Crystal, Space group, Case, Method, Remark, Electron effective mass m* [m_e]
RbYOSe, Pmm2, -, PBEsol, -, 0.38
rhombohedral Sc2Sb2S3Se3, R3m, at p = 1 GPa, optB88-vdW, -, 0.77
tetragonal La2ScAlO6, P4/mmm, -, PBE, -, 0.61
orthorhombic Cd3ZnF8, Cmmm, -, PBEsol, -, 0.42
trigonal SnSi3O8, P3m1, -, LDA, -, 0.78
monoclinic ScIn2AlO6, Cm, "under uniaxial strain of +1% in the [100] direction, other dimensions fixed", PBE, -, 0.31
trigonal Mg5ZnO6, P31m, "(10-10) in-plane biaxial strain of +3%, no out-of-plane cell relaxation", PBEsol, -, 0.31
trigonal GaAlPAs, P3m1, -0.5% (0001) biaxial strain, GLLB-SC, -, 0.34
CSiO4, Cmmm, -, PBE, doubtful, 0.49
cubic Hf5SiN8, F-43m, -, r²SCAN, -, 0.31
Sb2SeTe2, -, sheet, PBE, -, 0.10
tetragonal YNbO4, P-4m2, -, PBEsol, doubtful, 0.62
rhombohedral YbGeAsCl, R3m, -, rev-vdW-DF2, -, 0.18
orthorhombic Pb2ZrTiO6, Imm2, strained +1.5% in shear between [001] and [010], PBEsol, -, 0.91
ZnSnBr6, -, sheet, PBEsol, doubtful, 0.97
Ge2SSe, P21/m, -2.4% uniaxial strain along [100], rev-vdW-DF2, -, 0.24
orthorhombic GeTi3O8, Pmmm, in the unit cell of HfTi3O8, PBEsol, -, 0.48
monoclinic Zr2HfGeO8, Cm, -, PBEsol, -, 0.98
monoclinic W4SeS7, Cm, -3% (100) biaxial strain, r2SCAN+D3(BJ), doubtful, 0.45
orthorhombic HfZr3O8, Amm2, +0.5% (010) biaxial strain, PBEsol, -, 0.80
rhombohedral SnSi4C5, R3m, -, PBE, -, 0.39
trigonal Al4TeSe2S, P3m1, -, PBE+D3(BJ), -, 0.45
wurtzite BN, -, -3% strain applied along the [0001] axis, r²SCAN, -, 0.40
LaLuAl2O6, Imm2, -, PBEsol, -, 0.84
TiSiC2, P3m1, +1.5% biaxial strain in the (0001) plane, optB88-vdW, -, 0.88
rhombohedral YLuAl2O6, R3, in the unit cell of LuBiAl2O6, SCAN, -, 0.42
monoclinic ScGa2AlO6, Cm, at p = 2.5 GPa, LDA, -, 0.34
sinoite (Si2N2O), -, at p = 10 GPa, PBEsol, -, 0.46
monoclinic Sn4AsF4Cl, Cm, -, rev-vdW-DF2, -, 0.62
rhombohedral Mg2HfGeO6, R3, -, LAK, -, 0.47
cubic Ca2Ta2O7, Fd-3m, -, revPBE, -, 0.71
tetragonal Pb2HfZrO6, P4mm, -, r²SCAN, -, 0.33